First-principles data

Crystal  Case  Method  Remark  r(H–N) for the bond formed, product structure [Å]
bare TiN(100)  reaction nPrCOOH → C4H7O2* + H* (by O-H scission, with the H going to the surface's N; nPrCOOH = butanoic acid), 1.16 nm² cell  r2SCAN+rVV10  -  1.02
a-Si3N4 slab terminated by NH2 (4.3 nm⁻²) and NH (4.3 nm⁻²)  reaction Hhfac → C5HO2F6* + H* (Hhfac = hexafluoroacetylacetone (enol)), simulation cell cross-section 1.16 nm²  r2SCAN+rVV10  its edge-sharing tetrahedra may be unusually reactive; one patch of a glass that a learned potential made; the slab has a lower form  1.04